Compound, Symmetry, Case, Functional, Formation energy per atom [eV atom⁻¹], measured
CuGa2O4, "Imma, No. 74", -, r2SCAN+U, -1.76, CuGa2O4 (Fd-3m): formation enthalpy -1228 kJ/mol (298 K)
YZrAsS5, P21/c, -, r2SCAN+rVV10, -1.48, -
NbS3, "P21/m, No. 11", -, r2SCAN+rVV10, -0.94, -
TiAu6, "C2/m, No. 12", -, r²SCAN, -0.21, -
Hf2NbO6, "P21/c, No. 14", -, r²SCAN, -3.44, -
B2 PdAl, -, -, r²SCAN, -0.89, PdAl (phase not stated): formation enthalpy -185 kJ/mol
BaTiSnO5, "R3m, No. 160", spin polarisation off, r²SCAN, -2.75, -
La4Mn3AlSi4B12, C222, -, r²SCAN, -0.60, -
johannsenite (CaMnSi2O6), -, -, r2SCAN+U, -3.04, "formation enthalpy -2947.2 kJ/mol (clinopyroxene, 298 K)"
Nb5B3, "Pmc21, No. 26", -, r²SCAN, -0.65, -
Cr5B4, "Pnma, No. 62", -, r²SCAN, -0.29, -
Mo6Fe5BeB6, Pmn21, -, r²SCAN, -0.34, -
La2Ge2VN5, "Cmc21, No. 36", -, r²SCAN, -0.91, -
Y2PtSe4, P21/c, -, r2SCAN+rVV10, -1.50, -
SrFe2O3(OH)2·9H2O, "P-1, No. 2", -, r2SCAN+rVV10, -1.26, -
Pd2HfO5, "P2/m, No. 10", -, r²SCAN, -1.65, -
Zr2IrPd5, "P4/mmm, No. 123", -, r²SCAN, -0.80, -
CuMnO2, Pnma, -, r2SCAN+U, -1.50, -
Ca3MoO5, "P21/c, No. 14", -, r²SCAN, -2.81, -
Ba2AgAu6, "Amm2, No. 38", -, r²SCAN, -0.54, -
Bi3S5, "P1, No. 1", -, r2SCAN+rVV10, -0.41, -
In2B3, "C2/m, No. 12", -, r²SCAN, 0.04, -
TlMg2OsO6, "R3, No. 146", -, HSE06, -1.60, -
RbCdAs, "P4/nmm, No. 129", -, r2SCAN+rVV10, -0.54, -